DFT results

| Formula | Space group | Case | Functional | Remark | Result |
|---|---|---|---|---|---|
| BCl3 adsorbed on fluorinated rutile GeO2(110), with 5.6 terminal F and 5.6 bridging F per nm² | - | coverage 0.93 per nm², reacted: split into BFCl2 (with F from the surface, unbound) and Cl (on Ge), 1 B-Cl bond opened | r2SCAN+rVV10 | not checked against measurements; depends on the slab's thickness; other products may be lower | reactive adsorption energy from the gas (negative if exothermic) -0.80 eV |
| α-Al2O3(0001) after hydroxylation, with 5.1 OH/nm² in terminal and 5.1 OH/nm² in bridging positions | - | Cl atom (in BCl2; bonded to B; one of 2 alike) of reacted BCl3 (split into BCl2 (on O) and Cl (on Al)), θ = 0.73 nm⁻² | r2SCAN ΔSCF on r2SCAN+rVV10 geometries | not checked against measurements; other products may be lower | core-level Cl 2p3/2 binding-energy shift (relative to Cl bonded to B in gaseous BCl3) -2.01 eV; initial-state part of the Cl 2p3/2 shift (relative to Cl bonded to B in gaseous BCl3) -1.25 eV; final-state (screening) part of the Cl 2p3/2 shift (relative to Cl bonded to B in gaseous BCl3) -0.76 eV |
| monoclinic HfO2 | - | (F_O + Ba_Hf) complex, O site, CN = 3 (Hf), d_avg = 2.08 Å, M = 1 μB (q = 0), 0 μB (q = -1) | HSE06 | one charge is never the lowest (negative U) | mass-weighted displacement ΔQ between the charge states (0/-1) 4.90 amu^½ Å; largest displacement of an atom between the charge states (0/-1) 0.29 Å |
| amorphous indium gallium oxide with an atomic In:Ga ratio of 1:5 | - | Ga atom (bonded to 4 O; 2.96 Å from the defect) at an O vacancy holding one H (charge -1; as H on metal; the missing O was bonded to 1 In and 2 Ga; nearest metals Ga at 1.7 Å, In at 1.9 Å, Ga at 2.1 Å, Ga at 3.1 Å and Ga at 3.6 Å) | r2SCAN | not checked against measurements; a learned potential made the glass; metals trap two of the electrons, and in HSE06 such forms are almost never as stable as charge +1; without the cell's charged background, about 0.2 eV higher per unit of positive charge; with the core hole its sign may differ | initial-state Ga 1s binding-energy shift (relative to its element's mean in the defect-free film) 0.14 eV; initial-state Ga 1s binding-energy shift (relative to the same atom without the defect) 0.14 eV |
| bare β-Ga2O3(010) | - | gain peak (mostly the antisymmetric deformation of CH3 bonded to Si; the lower in wavenumber of 2 such) in the infrared difference spectrum (after less before, reacting groups only, field normal to the surface, 20 cm-1 line width) of the step SiMe3(NMe2) → SiMe3* + NMe2*, 1.4 nm² cell | r2SCAN+rVV10 | such values missed their lab check in r2SCAN+rVV10; the product may have lower forms | harmonic wavenumber 1442 cm-1 |
| C_Si defect near the SiO2/4H-SiC interface, polar-face model 3 | - | 5.1 Å deep in a-SiO2 on Si-face 4H-SiC (0001), interface 1, 4 O neighbours | HSE06 | one site in one model; its depth differs with its charge | net spin moment (charge state -2) 0.00 μB; length of the C atom's shortest bond, to O (charge state -2) 1.197 Å; intrinsic atomic orbital (IAO) charge of the C atom (charge state -2) 0.33 e |
| O-site Cl dopant in amorphous InGaZnO (In/Ga/Zn = 1/4/1) | - | O site originally coordinated by three Ga at 1.85, 1.90 and 2.13 Å and one Zn at 2.20 Å | HISS | a learned potential made the glass; not checked against measurements; one site in one model | transition level below conduction band (+1/-1) 0.12 eV |
| one Br atom on free-standing monolayer h-BN with a four-atom hole (one B and its three neighbours) | - | - | r2SCAN+rVV10 | bonds of the sheet break open | zero-point correction to the barrier to pass through the sheet from where it lands 0.01 eV |
| MoO2Br2 surface species on a Mo5Si3(110) slab with silicon termination | - | - | detailed balance with unit sticking on RPBE//rev-vdW-DF2 | the same calculation in rev-vdW-DF2 missed its lab check on binding energies | log10 of the desorption rate constant in s⁻¹ (200 °C) 9.7; log10 of the desorption rate constant in s⁻¹ (300 °C) 11.3; log10 of the desorption rate constant in s⁻¹ (400 °C) 12.4 |
| diffusion of the interstitial C along the (114)[1-10] symmetric tilt grain boundary in C11b WSi2 | - | - | r2SCAN | not checked against measurements | segregation energy from the same defect in bulk WSi2 (negative if bound) -2.94 eV |
| monoclinic ZrO2 | P21/c | Al on Zr's site next to interstitial F, charge -1, spin 1/2, about C1 symmetry, nucleus: Zr with 7 O at 2.09 to 2.29 Å and 1 F at 2.15 Å, 2.21 Å from the atom with the most spin | HSE06 | this charge is never the stable one; the isotropic part is numerically unsure by about 3 MHz; the isotropic part lacks core polarization | principal ⁹¹Zr hyperfine value (smallest in size) 11.8 MHz; principal ⁹¹Zr hyperfine value (middle in size) 12.2 MHz; principal ⁹¹Zr hyperfine value (largest in size) 14.3 MHz |
| ZrO2, tetragonal, S.G. P42/nmc, cation sites 12.5% Al and 6.25% Mo | - | zero stress, one Zr26Al4Mo2O64 special quasirandom structure (SQS) | HSE06 on r2SCAN+rVV10 geometries | the same calculation in r2SCAN+rVV10 missed its lab check; the monoclinic phase is strongly distorted; the tetragonal cell is distorted, and is tetragonal only on average | energy relative to the monoclinic phase 13.1 meV per formula unit |
| HfO2 (Pca2₁) doped with Ti at 6.25% of the cation sublattice | - | (001) film, +2% biaxial strain, Hf30Ti2O64 SQS cell, homogeneous polarization switching via Pbcm with O crossing the cation planes | r2SCAN+rVV10 | - | mean travel of the anions relative to the cations 0.752 Å; effective charge of an anion over its travel -2.09 e |
| one Xe atom on free-standing graphene with a V6 pore formed by removing one hexagonal ring | - | at the equilibrium physisorption geometry | r2SCAN+rVV10 | - | distance from the sheet's mid-plane 2.49 Å; lateral distance from the defect's centre 0.05 Å; Bader charge of Xe 0.01 e; shortest distance from the guest Xe to the sheet's C 3.81 Å; largest displacement of an atom of the sheet 0.02 Å; net spin moment 0.00 μB |
| interstitial Y in amorphous BN with sp²-hybridized bonding | - | Fermi level in the centre of the gap | HSE06 on r2SCAN geometries | not checked against measurements; the glass is a bond-switching model | most stable charge state 1 e |
| OH-terminated α-cristobalite SiO2(101) with 4.9 single Si-OH groups per nm² | - | band of the rock of CH3 bonded to N (the 3rd highest in wavenumber of 4 such; 2 modes per cell) at the reacting site after the step O-H* + SiMe2(NMe2)2 → O-SiMe(NMe2)2* + CH4, 1.6 nm² supercell | r2SCAN+rVV10 | such values missed their lab check in r2SCAN+rVV10; the product may have lower forms | harmonic wavenumber of the band's lowest mode 1165 cm-1; harmonic wavenumber of the band's highest mode 1175 cm-1 |